NiCu (Pmma); HSE12; DOS within ~0.2 eV of EF: 0.372 states/eV per atom; mean magnitude of the group velocity on the Fermi surface: 6.371 10⁵ m/s
Au3Ag (Pmm2); AM05; DOS within ~0.4 eV of EF: 0.277 states/eV per atom
SO2Cl2 (sulfuryl dichloride) (Fdd2), at 2 GPa; optB88-vdW; mean atomic volume: 18.5 Å3/atom
CdZn4S3Te2 (R3m); r2SCAN meta-GGA; hole effective mass mh* harmonically averaged over directions: 0.303 m_0
Ba2LaFeO6 (Fm-3m); r2SCAN meta-GGA (remark: not the ground state); effective mass of electrons: 1.14 m_0
AlBN2 (R3m), -0.75% uniaxial strain along [0001]; PET-OMat-S (machine-learned potential); total energy per atom referenced to zero strain: 1.011 meV atom⁻¹; longitudinal stress in uniaxial tension (+) or compression (−): -5.099 GPa
Zr2PdSb3 (P-4m2), +1.5% biaxial strain in the (001) plane; HSE06 hybrid DFT (remark: without LO-TO splitting); maximum zone-center phonon frequency (no LO-TO splitting): 189 cm⁻¹
HfCu3S4 (P-43m), on the lattice of HfAg3S4; HISS; lowest Γ-point phonon frequency excluding acoustic modes (imaginary reported as negative): -107.3 cm⁻¹
Mg3Zr2Ru (P4/mmm); r2SCAN meta-GGA; formation enthalpy: -0.17 eV/atom
CsKCl2 (R-3m), on the lattice of CsAgCl2; HSE06 hybrid DFT; computed bandgap: 4.18 eV
SrCaAl4Pt2Pb2 (Amm2); N12; formation enthalpy: -0.50 eV/atom
MgZr3C (Pm-3m); DFT (PBEsol); DOS within ~0.2 eV of EF: 0.550 states/eV per atom; Hill-averaged shear modulus GH: 85.45 GPa; isotropic Young's modulus in the Voigt–Reuss–Hill (VRH) scheme: 209.3 GPa; C11: 269.8 GPa; C12: 55.17 GPa; C44: 73.35 GPa